DFT results

r²SCAN + T-matrix and Boltzmann transport run on 3C-CSi (space group F-43m), Ag-for-Si substitution, charge state 0, 3 unpaired spins, defect concentration 1e20 cm⁻³ (remark: this method missed its lab check; leaves out scattering by the defect's spin or reorientation) finished: average phonon-defect scattering rate at 2 THz due to the mass difference only = 0.67 ns⁻¹, average phonon-defect scattering rate at 3 THz due to the mass difference only = 5.0 ns⁻¹, average phonon-defect scattering rate at 4 THz due to the mass difference only = 32 ns⁻¹, average phonon-defect scattering rate at 6 THz due to the mass difference only = 350 ns⁻¹, average phonon-defect scattering rate at 8 THz due to the mass difference only = 88 ns⁻¹, average phonon-defect scattering rate at 12 THz due to the mass difference only = 58 ns⁻¹
HSE06 (partly with r²SCAN force constants) + T-matrix and Boltzmann transport run on monoclinic Ga2O3, B-for-Ga substitution, 1 × 10²⁰ neutral defects per cm³, boron relaxed away from the tetrahedral gallium site (remark: the same calculation in r2SCAN missed its lab check) finished: average phonon-defect scattering rate at 1.5 THz due to the mass difference only = 0.26 ns⁻¹, average phonon-defect scattering rate at 2 THz due to the mass difference only = 0.90 ns⁻¹, average phonon-defect scattering rate at 3 THz due to the mass difference only = 3.6 ns⁻¹, average phonon-defect scattering rate at 4 THz due to the mass difference only = 14 ns⁻¹, average phonon-defect scattering rate at 6 THz due to the mass difference only = 49 ns⁻¹